| crystal | symmetry | theory | result |
|---|---|---|---|
| LaMgFe2Al7 | Pbam | r2SCAN | avg. Bader charge (La) 1.23 e; avg. Bader charge (Mg) 1.55 e; avg. Bader charge (Fe) -3.71 e; avg. Bader charge (Al) 0.66 e |
| Eu2AsI | R-3m, #166 | r2SCAN+rVV10 | average imaginary part of the interband relative permittivity (800–2500 nm) 5.7 |
| Rb3HgZn2F9 | P-3m1, #164 | r2SCAN | ΔE_hull 2 meV atom⁻¹; cohesive energy 3.51 eV atom⁻¹; theoretical density 5.51 g/cm3; spin-orbit-corrected formation energy per atom -2.601 eV atom⁻¹ |
| LaIr2Si2N | I4/mmm, #139 | r2SCAN | partial DOS of La 5d states at EF per eV and La atom 0.57; partial DOS of La 4f states at EF per eV and La atom 0.16; partial DOS of Ir 5d states at EF per eV and Ir atom 0.25; partial DOS of Si 3p states at EF per eV and Si atom 0.16; partial DOS of N 2p states at EF per eV and N atom 0.096 |
| Nb2Te3O11 | P21212, #18 | r2SCAN | Nb 4d PDOS per atom integrated over occupied states 2.5; occupied Nb 4d band centre relative to the VBM -4.03 eV; Te 5s PDOS per atom integrated over occupied states 1.4; occupied Te 5s band centre relative to the VBM -8.07 eV; Te 5p PDOS per atom integrated over occupied states 1.8; occupied Te 5p band centre relative to the VBM -4.55 eV |
| Sr(SeH)Br | C2/m, #12 | r2SCAN+rVV10 | ΔHf -1.44 eV atom⁻¹ |
| BaSnS2 | P21/m | r2SCAN+rVV10 | hole effective mass at 13° from the a axis 0.63 mₑ; hole mass along the b-axis 0.82 mₑ; valence-band hole effective mass at an angle of 13° to the reciprocal axis c* 2.9 mₑ |
| Sc2RuIn2 | I4/mmm | r2SCAN | ΔHf -0.47 eV atom⁻¹ |